Calculated properties

La2Pt2Si [Immm] by r2SCAN -> wavelength (dip in reflectance) 390 nm, reflectance (dip in reflectance) 40 %
Lu<sub>2</sub>Cs<sub>2</sub>Sb<sub>2</sub>S [No. 139] by r²SCAN+rVV10 -> wavelength (dip in reflectance) 390 nm, reflectance (dip in reflectance) 29 %
Ni<sub>2</sub>Ca<sub>2</sub>Ge<sub>3</sub> [No. 63] by r2SCAN -> wavelength (dip in reflectance) 480 nm, reflectance (dip in reflectance) 39 %
PdFe<sub>5</sub> [No. 65] by r2SCAN -> wavelength (dip in reflectance) 410 nm, reflectance (dip in reflectance) 49 %
HgTb [No. 221] by r2SCAN -> wavelength (dip in reflectance) 630 nm, reflectance (dip in reflectance) 48 %
GaBaAsF [No. 129] by r2SCAN -> wavelength (dip in reflectance) 740 nm, reflectance (dip in reflectance) 22 %
BiIn<sub>2</sub>As [No. 122] by r²SCAN+rVV10 -> wavelength (dip in reflectance) 390 nm, reflectance (dip in reflectance) 36 %
Sc5IrAu2 [Pbam] by r2SCAN -> wavelength (dip in reflectance) 440 nm, reflectance (dip in reflectance) 39 %